At the PBEsol level, Au₃TaTe₄ in No. 215 shows a bulk modulus of 30 GPa.
At the PBEsol level, gallium niobate in No. 216 shows a bulk modulus of 92 GPa.
At the HSE06 level, BaPtPb3 in I4mm shows a bulk modulus of 54 GPa.
At the PBEsol level, Ti₂Ge₃C₅ in No. 160 shows a bulk modulus of 177 GPa.
At the PBEsol level, HfTiNi4 in F-43m shows a bulk modulus of 201 GPa.
According to PET-MAD-S 1.6 (machine-learned potential), InCdGaF₆ in No. 149 has a bulk modulus of 36 GPa.
According to PBEsol, ordered In₀.₅Ga₀.₅P₀.₅Sb₀.₂₅As₀.₂₅ in No. 3 has a bulk modulus of 62 GPa.
At the PET-OMAD-S (machine-learned potential) level, InAlGe2 in P4/mmm (remark: doubtful: it relaxed to a cell whose proportions differ from the given one's by over 8%) shows a bulk modulus of 62 GPa.